Simulation summary

YScB<sub>2</sub>O<sub>6</sub> (space group R-3), neutral V<sub>Y</sub>, 40 atoms/cell | PBE | net μ<sub>spin</sub> per cell: 3 Bohr magnetons | maximum site-projected spin moment: 0.193 Bohr magnetons